{"formula": "interstitial C at the Σ3 (112)[1-10] symmetric tilt grain boundary in L12 Al3Sc", "case": "0.61 solute atoms per nm²", "xc": "r2SCAN + Landauer transport", "remark": "this method missed its lab check on pure metals' clean boundaries; may not be converged", "change in specific resistance relative to the clean grain boundary [fΩ m²]": 0.090, "RA [fΩ m²]": 1.87, "R̄ [%]": 51.3, "Landauer conductance per unit area [×10¹⁵ S/m²]": 0.2742}
{"formula": "interstitial N at the Σ3 (111)[1-10] symmetric tilt grain boundary in CsCl-type NiAl", "case": "1.76 solute atoms per nm²", "xc": "r2SCAN + Landauer transport", "remark": "this method missed its lab check on pure metals' clean boundaries; may not be converged", "change in specific resistance relative to the clean grain boundary [fΩ m²]": 0.151, "RA [fΩ m²]": 0.851, "R̄ [%]": 47.9, "Landauer conductance per unit area [×10¹⁵ S/m²]": 0.5630}